Simulation summary

Crystal & System & Functional & Remark & Result \\
\hline
amorphous-phase ZrSiO$_4$ & one N2 molecule, at one cell's bottleneck, in a ring of 2 Zr, 3 Si and 5 O atoms, centred 1.85 Å from the nearest atom of the undisturbed glass, closest contact N to O 2.26 Å & r2SCAN+rVV10 & not checked against measurements; a learned potential made the glass & permeation barrier (highest point on the lowest-barrier path through the glass, relative to the free gas) 2.73 eV; migration energy E$_m$ (deepest site to the peak of the lowest-barrier path across the glass) 2.47 eV; ZPE correction to the activation energy of permeation 0.07 eV \\
amorphous-phase MgSiO$_3$ & one triplet O2 molecule, at one cell's bottleneck, in a ring of 4 Mg, 2 Si and 6 O atoms, centred 1.98 Å from the nearest atom of the undisturbed glass, closest contact O to Mg 2.11 Å & rev-vdW-DF2 on r2SCAN+rVV10 geometries & not checked against measurements; a learned potential made the glass; bonds of the glass change; the search can miss sites where the gas takes an electron or reacts; counted from a lower form of the glass; the gas is partly an ion, which semilocal DFT favours & permeation barrier (highest point on the lowest-barrier path through the glass, relative to the free gas) 2.25 eV; migration energy E$_m$ (deepest site to the peak of the lowest-barrier path across the glass) 2.44 eV \\
amorphous-phase LaAlO$_3$ & one Kr atom, at one cell's bottleneck, centred 1.93 Å from the nearest atom of the undisturbed glass, closest contact Kr to O 2.66 Å & rev-vdW-DF2 on r2SCAN+rVV10 geometries & not checked against measurements; a learned potential made the glass; bonds of the glass change & permeation barrier (highest point on the lowest-barrier path through the glass, relative to the free gas) 3.19 eV; migration energy E$_m$ (deepest site to the peak of the lowest-barrier path across the glass) 1.83 eV \\
amorphous-phase GeSe$_2$ & one Kr atom, at one cell's bottleneck, in a ring of 10 Ge and 10 Se atoms, centred 2.55 Å from the nearest atom of the undisturbed glass, closest contact Kr to Se 3.10 Å & r2SCAN+rVV10 & not checked against measurements; a learned potential made the glass & permeation barrier (highest point on the lowest-barrier path through the glass, relative to the free gas) 0.67 eV; migration energy E$_m$ (deepest site to the peak of the lowest-barrier path across the glass) 0.85 eV; ZPE correction to the activation energy of permeation 0.01 eV \\
borosilicate glass with four B to 15 Si (modelled as Si30B8O72) & one H2O molecule & r2SCAN+rVV10 & not checked against measurements; the glass is a bond-switching model; in some cells what the saddle joins is unconfirmed, or the barrier is only a lower bound for its path, or a lower path may be missing & overall permeation barrier along the optimal minimum-energy path (MEP) through the glass, referenced to the isolated gas species (5-cell median) 0.12 eV; gas permeation activation barrier with zero-point vibrational energy (free gas to the highest point on the easiest path through the amorphous matrix, median for 5 cells) 0.25 eV; median diffusion barrier over 5 cells (highest point on the lowest-barrier path through the glass, relative to the lowest-energy site) 0.95 eV; ZPVE-corrected diffusion energy barrier (top of the easiest percolation path through the glass, lowest-energy site taken as zero, median over 5 cells) 0.88 eV \\
amorphous-phase Al$_2$SiO$_5$ & one Ne atom & rev-vdW-DF2 on r2SCAN+rVV10 geometries & not checked against measurements; a learned potential made the glass & overall permeation barrier along the optimal minimum-energy path (MEP) through the glass, referenced to the isolated gas species (5-cell median) 1.82 eV \\
amorphous SiO2 of ordinary density, built by bond switching & one NO molecule, at one cell's bottleneck, in a ring of 7 Si and 7 O atoms, centred 2.3 Å from the nearest atom of the undisturbed glass, closest contact N to O 2.52 Å & rev-vdW-DF2 on r2SCAN+rVV10 geometries & not checked against measurements; the glass is a bond-switching model; the search can miss sites where the gas takes an electron or reacts & permeation barrier (highest point on the lowest-barrier path through the glass, relative to the free gas) 0.80 eV; migration energy E$_m$ (deepest site to the peak of the lowest-barrier path across the glass) 1.10 eV \\
amorphous Y2Si2O7 & one He atom, at one cell's bottleneck, in a ring of 3 Y and 3 O atoms, centred 1.88 Å from the nearest atom of the undisturbed glass, closest contact He to O 2.09 Å & PBE0-D3(BJ) on r2SCAN+rVV10 geometries & not checked against measurements; a learned potential made the glass; bonds of the glass change & permeation barrier (highest point on the lowest-barrier path through the glass, relative to the free gas) 1.11 eV; migration energy E$_m$ (deepest site to the peak of the lowest-barrier path across the glass) 1.07 eV \\
amorphous-phase Hf$_2$Si$_2$O$_5$N$_2$ & one N2 molecule, at one cell's bottleneck, in a ring of 3 Hf, 1 Si, 3 N and 1 O atoms, centred 2.15 Å from the nearest atom of the undisturbed glass, closest contact N to N 2.34 Å & r2SCAN+rVV10 & not checked against measurements; a learned potential made the glass; for the intact gas, which may also react with the glass; the gas is partly an ion, which semilocal DFT favours & permeation barrier (highest point on the lowest-barrier path through the glass, relative to the free gas) 2.62 eV; migration energy E$_m$ (deepest site to the peak of the lowest-barrier path across the glass) 2.58 eV; ZPE correction to the activation energy of permeation 0.05 eV \\
amorphous-phase Ta$_3$N$_5$ & one Ar atom, at one cell's bottleneck, in a ring of 5 Ta and 5 N atoms, centred 0.77 Å from the nearest atom of the undisturbed glass, closest contact Ar to N 2.65 Å & r2SCAN on r2SCAN+rVV10 geometries & not checked against measurements; a learned potential made the glass; bonds of the glass change; a lower path may be missing & permeation barrier (highest point on the lowest-barrier path through the glass, relative to the free gas) 7.02 eV; migration energy E$_m$ (deepest site to the peak of the lowest-barrier path across the glass) 5.29 eV \\
amorphous-phase HfO$_2$ & one triplet O2 molecule, at one cell's bottleneck, in a ring of 4 Hf and 4 O atoms, centred 1.64 Å from the nearest atom of the undisturbed glass, closest contact O to O 2.11 Å & r2SCAN+rVV10 & not checked against measurements; a learned potential made the glass; bonds of the glass change; the search can miss sites where the gas takes an electron or reacts; for the intact gas, which may also react with the glass; the gas is partly an ion, which semilocal DFT favours; some of the gas's spin passes to the glass; a lower path may be missing & permeation barrier (highest point on the lowest-barrier path through the glass, relative to the free gas) 2.96 eV; migration energy E$_m$ (deepest site to the peak of the lowest-barrier path across the glass) 2.11 eV; ZPE correction to the activation energy of permeation 0.05 eV \\
amorphous-phase CaMgSi$_2$O$_6$ & one triplet O2 molecule & r2SCAN+rVV10 & not checked against measurements; a learned potential made the glass; the search can miss sites where the gas takes an electron or reacts; in some cells a lower path may be missing, or what the saddle joins is unconfirmed, or one of the path's saddles is unconfirmed, so the barrier may be too low, or the top is approximate, as no saddle converged & overall permeation barrier along the optimal minimum-energy path (MEP) through the glass, referenced to the isolated gas species (5-cell median) 1.51 eV; gas permeation activation barrier with zero-point vibrational energy (free gas to the highest point on the easiest path through the amorphous matrix, median for 5 cells) 1.55 eV; median diffusion barrier over 5 cells (highest point on the lowest-barrier path through the glass, relative to the lowest-energy site) 1.58 eV; ZPVE-corrected diffusion energy barrier (top of the easiest percolation path through the glass, lowest-energy site taken as zero, median over 5 cells) 1.60 eV \\
amorphous-phase TiSi$_2$O$_6$ & one Ne atom, at one cell's bottleneck, in a ring of 3 Ti, 3 Si and 6 O atoms, centred 2.17 Å from the nearest atom of the undisturbed glass, closest contact Ne to O 2.45 Å & r2SCAN+rVV10 & not checked against measurements; a learned potential made the glass & permeation barrier (highest point on the lowest-barrier path through the glass, relative to the free gas) 0.43 eV; migration energy E$_m$ (deepest site to the peak of the lowest-barrier path across the glass) 0.58 eV; ZPE correction to the activation energy of permeation 0.03 eV \\
amorphous-phase MgAl$_2$O$_4$ & one N2 molecule & rev-vdW-DF2 on r2SCAN+rVV10 geometries & not checked against measurements; a learned potential made the glass; in some cells a lower path may be missing, or what the saddle joins is unconfirmed, or the top is approximate, as no saddle converged, or the gas is partly an ion, which semilocal DFT favours & overall permeation barrier along the optimal minimum-energy path (MEP) through the glass, referenced to the isolated gas species (5-cell median) 3.94 eV \\
amorphous Ga2O3 & one Kr atom, at one cell's bottleneck, in a ring of 6 Ga and 6 O atoms, centred 1.23 Å from the nearest atom of the undisturbed glass, closest contact Kr to O 2.53 Å & PBE0-D3(BJ) on r2SCAN+rVV10 geometries & not checked against measurements; a learned potential made the glass; bonds of the glass change; a lower path may be missing & permeation barrier (highest point on the lowest-barrier path through the glass, relative to the free gas) 5.56 eV; migration energy E$_m$ (deepest site to the peak of the lowest-barrier path across the glass) 4.03 eV \\
amorphous-phase HfAl$_2$O$_5$ & one Kr atom, at one cell's bottleneck, in a ring of 4 Al, 2 Hf and 6 O atoms, centred 1.14 Å from the nearest atom of the undisturbed glass, closest contact Kr to O 2.47 Å & r2SCAN on r2SCAN+rVV10 geometries & not checked against measurements; a learned potential made the glass; bonds of the glass change; one of the path's saddles is unconfirmed, so the barrier may be too low; a lower path may be missing & permeation barrier (highest point on the lowest-barrier path through the glass, relative to the free gas) 7.31 eV; migration energy E$_m$ (deepest site to the peak of the lowest-barrier path across the glass) 4.16 eV \\
amorphous InGaZnO4 & one Kr atom, at one cell's bottleneck, centred 1.64 Å from the nearest atom of the undisturbed glass, closest contact Kr to Zn 2.60 Å & r2SCAN on r2SCAN+rVV10 geometries & not checked against measurements; a learned potential made the glass; bonds of the glass change; the gas only turns or shifts at the saddle; one of the path's saddles is unconfirmed, so the barrier may be too low; a lower path may be missing & permeation barrier (highest point on the lowest-barrier path through the glass, relative to the free gas) 5.33 eV; migration energy E$_m$ (deepest site to the peak of the lowest-barrier path across the glass) 3.89 eV \\
amorphous Zr2Al2O7 & one Ne atom & rev-vdW-DF2 on r2SCAN+rVV10 geometries & not checked against measurements; a learned potential made the glass; in some cells counted from a lower form of the glass & overall permeation barrier along the optimal minimum-energy path (MEP) through the glass, referenced to the isolated gas species (5-cell median) 3.10 eV; median diffusion barrier over 5 cells (highest point on the lowest-barrier path through the glass, relative to the lowest-energy site) 2.60 eV \\
amorphous-phase Nb$_2$O$_5$ & one N2 molecule & r2SCAN+rVV10 & not checked against measurements; a learned potential made the glass; in some cells a lower path may be missing & overall permeation barrier along the optimal minimum-energy path (MEP) through the glass, referenced to the isolated gas species (5-cell median) 1.96 eV; gas permeation activation barrier with zero-point vibrational energy (free gas to the highest point on the easiest path through the amorphous matrix, median for 5 cells) 2.03 eV \\
amorphous GeS2 & one NH3 molecule, at one cell's bottleneck, in a ring of 11 Ge and 11 S atoms, centred 2.4 Å from the nearest atom of the undisturbed glass, closest contact H to S 2.24 Å & r2SCAN+rVV10 & not checked against measurements; a learned potential made the glass; the barrier is only a lower bound for its path; a lower path may be missing & permeation barrier (highest point on the lowest-barrier path through the glass, relative to the free gas) 0.39 eV; migration energy E$_m$ (deepest site to the peak of the lowest-barrier path across the glass) 2.35 eV; ZPE correction to the activation energy of permeation 0.05 eV \\
amorphous SiBCN containing 8 atomic percent hydrogen (modeled as Si$_{28}$B$_{24}$N$_{54}$C$_8$H$_{10}$) & one Xe atom & r2SCAN+rVV10 & not checked against measurements; the glass is a bond-switching model; in some cells what the saddle joins is unconfirmed, or a structure isn't fully relaxed, or the barrier is only a lower bound for its path, or one of the path's saddles is unconfirmed, so the barrier may be too low & overall permeation barrier along the optimal minimum-energy path (MEP) through the glass, referenced to the isolated gas species (5-cell median) 3.33 eV; gas permeation activation barrier with zero-point vibrational energy (free gas to the highest point on the easiest path through the amorphous matrix, median for 5 cells) 3.35 eV \\
a-SiCN:H (39 at.% H, Si$_{36}$N$_{22}$C$_{28}$H$_{54}$) & one CO2 molecule, at one cell's bottleneck, in a ring of 14 Si, 8 C and 6 N atoms, centred 1.98 Å from the nearest atom of the undisturbed glass, closest contact O to H 2.27 Å & r2SCAN+rVV10 & not checked against measurements; the glass is a bond-switching model; for the intact gas, which may also react with the glass & permeation barrier (highest point on the lowest-barrier path through the glass, relative to the free gas) 0.18 eV; migration energy E$_m$ (deepest site to the peak of the lowest-barrier path across the glass) 0.66 eV; ZPE correction to the activation energy of permeation 0.03 eV \\
amorphous-phase Sc$_2$O$_3$ & one triplet O2 molecule & r2SCAN+rVV10 & not checked against measurements; a learned potential made the glass; the search can miss sites where the gas takes an electron or reacts; for the intact gas, which may also react with the glass; may be too low, as a cell with no path isn't counted; in some cells what the saddle joins is unconfirmed, or the gas is partly an ion, which semilocal DFT favours, or some of the gas's spin passes to the glass, or a lower path may be missing, or the top is approximate, as no saddle converged, or one of the path's saddles is unconfirmed, so the barrier may be too low & overall permeation barrier along the optimal minimum-energy path (MEP) through the glass, referenced to the isolated gas species (4-cell median) 3.81 eV; gas permeation activation barrier with zero-point vibrational energy (free gas to the highest point on the easiest path through the amorphous matrix, median for 4 cells) 3.86 eV; median diffusion barrier over 4 cells (highest point on the lowest-barrier path through the glass, relative to the lowest-energy site) 2.65 eV; ZPVE-corrected diffusion energy barrier (top of the easiest percolation path through the glass, lowest-energy site taken as zero, median over 4 cells) 2.64 eV \\
amorphous-phase As$_2$Se$_3$ & one NO molecule, at one cell's bottleneck, centred 2.6 Å from the nearest atom of the undisturbed glass, closest contact N to As 2.49 Å & PBE0-D3(BJ) on r2SCAN+rVV10 geometries & not checked against measurements; a learned potential made the glass; the search can miss sites where the gas takes an electron or reacts; the gas only turns or shifts at the saddle; the barrier is only a lower bound for its path & permeation barrier (highest point on the lowest-barrier path through the glass, relative to the free gas) 0.56 eV; migration energy E$_m$ (deepest site to the peak of the lowest-barrier path across the glass) 0.77 eV \\